compound, functional, remark, result
glassy Hf0.92Si0.08Ox, r2SCAN with HSE06's shift, a learned potential made the glass, computed Eg (Tauc) 5.56 eV; n at 633 nm 2.050
"glassy silicon barium oxynitride (Ba/(Si+Ba) = 0.27, N/(N+O) = 0.32)", r2SCAN with HSE06's shift, a learned potential made the glass, computed Eg (Tauc) 5.13 eV; n at 633 nm 1.741
"glassy hafnium zirconium magnesium strontium oxynitride (Zr/(Hf+Zr+Mg+Sr) = 0.34, Mg/(Hf+Zr+Mg+Sr) = 0.12, Sr/(Hf+Zr+Mg+Sr) = 0.08, N/(N+O) = 0.06)", r2SCAN with HSE06's shift, a learned potential made the glass, computed Eg (Tauc) 4.49 eV; n at 633 nm 2.100
amorphous Ga60Sn40 oxide, DFT (r2SCAN), a learned potential made the glass, static dielectric constant ε0 13.7
amorphous Al55Y21Ta15Si9 oxide, DFT (r2SCAN), a learned potential made the glass, formation energy per atom -3.226 eV atom⁻¹
glassy Al0.31Ca0.25Si0.25P0.19O1.69, r2SCAN with HSE06's shift, a learned potential made the glass, computed Eg (Tauc) 6.78 eV; n at 633 nm 1.592
glassy Ge0.23As0.46Se0.31, r2SCAN with HSE06's shift, a learned potential made the glass, n at 1550 nm 3.682
glassy Hf0.44Y0.35Ti0.21O1.82, r2SCAN+rVV10, a learned potential made the glass, density ρ 6.961 g/cm^3; tensile modulus 134 GPa; avg. CN of cations 6.36; mean bond length 2.154 angstrom; formation energy per atom -3.71 eV atom⁻¹
glassy Al0.51Mg0.49O1.25, DFT (r2SCAN), a learned potential made the glass, static dielectric constant ε0 9.17
glassy Zn0.52Ga0.32Sn0.16O1.32, r2SCAN+rVV10, a learned potential made the glass, density ρ 5.730 g/cm^3; tensile modulus 102 GPa; avg. CN of cations 4.63; mean bond length 1.976 angstrom; formation energy per atom -1.76 eV atom⁻¹
"glassy silicon calcium aluminum oxynitride (Ca/(Si+Ca+Al) = 0.24, Al/(Si+Ca+Al) = 0.06, N/(N+O) = 0.68)", DFT (r2SCAN), a learned potential made the glass, static dielectric constant ε0 9.16
melt-quenched amorphous Fe0.57Nb0.08B0.35, DFT (r2SCAN), a learned potential made the glass, density ρ 7.187 g/cm^3; mean coordination number ⟨r⟩ 11.7; mean bond length 2.423 angstrom; formation energy per atom -0.0727 eV atom⁻¹